{"compound": "beta-Ga2O3", "space_group": "C2/m", "system": "Os atom occupying a Ga lattice site (Os_Ga), charge +2, spin 3/2, on the Ga site with 6 O at a mean 2.00 Å, about Cs symmetry, nucleus: Os with 6 O at 1.92 to 2.00 Å, part of the defect and with the most spin", "method": "PBEsol on HSE06 geometries", "remark": "transition-metal guests' couplings missed their lab check; much of the isotropic part may be the PAW potential's error; the PAW potential made test molecules' isotropic parts too large; the orbital term is left out, and may be large; the isotropic part lacks core polarization", "A_iso(¹⁸⁹Os) [MHz]": -196}
{"compound": "Ga-Zn-O in the amorphous phase (Ga:Zn at. ratio 2:1)", "system": "O atom (bonded to 1 Ga and 3 Zn at 1.93 to 2.09 Å), no defects, quench #8", "method": "LAK on r2SCAN geometries", "remark": "such values missed their lab check; a learned potential made the glass", "NQCC C_Q for ¹⁷O [MHz]": -1.28}
{"compound": "gaseous 1,3-C4H6", "system": "name: 1,3-butadiene", "method": "binary-encounter-Bethe (BEB) theory on G0W0 levels//ωB97X-D3(BJ)", "remark": "not checked against measurements", "kiz (Maxwellian, Te = 2 eV) [m³/s]": 2.9e-16, "kiz (Maxwellian, Te = 3 eV) [m³/s]": 2.2e-15, "kiz (Maxwellian, Te = 5 eV) [m³/s]": 1.4e-14, "kiz (Maxwellian, Te = 10 eV) [m³/s]": 7.2e-14}
{"compound": "SiH2I2 on an initially clean (110) surface of GaAs", "system": "molecular adsorption, coverage 0.74 nm⁻²", "method": "RPBE-D3//r2SCAN+rVV10", "remark": "the same calculation in r2SCAN+rVV10 missed its lab check; at best metastable, as a reacted form is lower in r2SCAN+rVV10", "binding energy to the surface (negative if bound) [eV]": -0.75}